tantalum nitride (space group P$\bar{6}$m2, No. 187), suspended (0001)-oriented film, 0.72 nm in thickness,, 5 atomic layers, Ta-terminated on both sides, T = 300 K, transport along [1$\bar{1}$00]; RPBE on rescaled r2SCAN geometries (remark: not checked against measurements; functionals differ widely on its moments); ballistic conductance per unit width for a Fermi level shift of -0.2 eV: 10.4 G₀/nm; ballistic conductance per unit width for a Fermi level shift of -0.1 eV: 9.34 G₀/nm; ballistic conductance per unit width for a Fermi level shift of +0.1 eV: 6.87 G₀/nm; ballistic conductance per unit width for a Fermi level shift of +0.2 eV: 5.52 G₀/nm
gaseous InMe(NMe2)⁻, singlet, anion of: (dimethylamido)(methyl)indium; ωB97X-D3(BJ); zero-point energy: 3.096 eV
unsupported MgO(100) film (NaCl structure, Fm-3m, 8 cation layers), 2 × (NH in place of O) per 35 Å² on each face, 2×2 supercell; r2SCAN+rVV10 (remark: not checked against measurements; sensitive to the arrangement of H; the k-mesh can miss a band edge); electron affinity from the bulk CBM, averaged over both surfaces: -0.54 eV
H_i in amorphous InGaZnO$_4$ with a low mass density of 5.53 g/cm³, averaged across sites, E$_F$ at the CBM, relative to half the H$_2$ energy; HISS (remark: a learned potential made the glass; not checked against measurements; some of its traps are shallow in r2SCAN, and may ionise in a larger cell); formation energy of the defect in the -1 charge state: 0.12 eV
diamond cubic silicon (space group Fd$\bar{3}$m, No. 227), silver at a substitutional site (AgSi), energetically preferred configuration in each charge state; DFT (r2SCAN) (remark: the spin is unsure); lowest of the three principal elastic dipole components, charge +1, Fermi level pinned to the VBM (positive = lattice dilation): -2.6 eV; intermediate principal component of the defect elastic dipole in charge state +1, Fermi energy at the valence-band maximum, positive for a defect that expands the host: 5.8 eV; highest elastic dipole principal value for the defect with charge +1, Fermi level at the top of the valence band (expansion positive): 5.8 eV
amorphous Al2O3 between Mo(110) electrodes, O atom (bonded to 2 Al at 1.75 to 1.81 Å and 2 Mo at 2.26 to 2.46 Å; 1.9 Å into the amorphous Al2O3 from the electrode's outer plane) in a stack; PBEsol ΔSCF on r2SCAN geometries (remark: atoms' shifts narrowly missed their lab check; one small model of the interface; the stack has a lower, rebuilt form; the oxide's binding energies are probably too high); O 1s BE (vs. E$_F$, calibrated to one measured line): 531.41 eV
a-Al$_2$O$_3$ functionalized with OH at 7.2 groups/nm², Cl atom (bonded to Si; Cl-Si 2.06 Å; one of 2 alike) of intact adsorbed SiCl4, surface coverage 0.90 nm⁻²; r2SCAN ΔSCF on r2SCAN+rVV10 geometries (remark: not checked against measurements; one small patch, and a learned potential made the glass; the surface is metastable, as it has a lower form; a bond of the surface opens); Cl 2p3/2 core-level shift (CLS) from the line of Cl bound to Si in gas-phase SiCl$_4$: -2.10 eV; Cl 2p3/2 BE shift, initial-state part (reference: Cl bonded to Si in gas-phase SiCl$_4$): -1.22 eV; final-state term of ΔBE(Cl 2p3/2) vs. gas-phase SiCl$_4$ (reference Cl bonded to Si): -0.88 eV
Pt$_2$Al$_3$ (space group P$\bar{3}$m1, No. 164), missing aluminum atom (VAl), crystallographic position 2d, occupied by Al in the ideal crystal; PBEsol + dilute-defect thermodynamics (remark: not checked against measurements); low-temperature effective formation energy at exact stoichiometry: 2.19 eV
amorphous In-Ga-Zn oxide (In:Ga:Zn = 2:2:1), Zn atom (bonded to 4 O; 3.69 Å from the defect) at interstitial H (charge -1; as a hydroxyl; nearest metals In at 2.6 Å, In at 2.6 Å, In at 2.8 Å, Zn at 3.1 Å and In at 3.2 Å); DFT (r2SCAN) (remark: not checked against measurements; a learned potential made the glass; metals trap two of the electrons, and in HSE06 such forms are almost never as stable as charge +1; includes a lasting rearrangement of the glass; without the cell's charged background, about 0.2 eV higher per unit of positive charge; with the core hole its sign may differ); initial-state ΔBE(Zn 1s) vs. the Zn mean in the defect-free film: -0.11 eV; initial-state contribution to the Zn 1s binding energy shift, referenced to the same atom with no defect present: -0.01 eV
strontium triarsenide (space group C2/m, No. 12), r2SCAN-relaxed structure, c < b < a; PBEsol + Boltzmann transport with a constant mean free path (remark: not checked against measurements; without dispersion, so weakly bound layers or chains may lie too far apart); transverse orbital magnetoresistance Δρ/ρ at Bλ = 100 T nm (averaged over three axes): 3.7 %; transverse orbital magnetoresistance Δρ/ρ at Bλ = 1000 T nm (averaged over three axes): 130 %; three-axis-averaged longitudinal orbital magnetoresistance at Bλ = 100 T·nm: 1.5 %; three-axis-averaged longitudinal orbital magnetoresistance at Bλ = 1000 T·nm: 20 %
amorphous Si3N4 with 4.3 F and 4.3 NH per nm², aniline adsorbed, 1.16 nm² cell, gas at 10 Pa; transition-state theory on rev-vdW-DF2//r2SCAN+rVV10 (remark: not checked against measurements; one patch of a glass that a learned potential made; the slab has a lower form); log10 of the fractional coverage of physisorbed or chemisorbed intact molecules in equilibrium with the gas at 250 °C, not counting reactions: -7.2
AlMe2Cl adsorbed on GaAs(100)-(2×2), ending in As-S pairs, coverage 0.78 per nm², intact; r2SCAN+rVV10 (remark: not checked against measurements; counts from the monomer, though the vapour can be largely dimers); E$_{ads}$ (negative for stable adsorption): -1.25 eV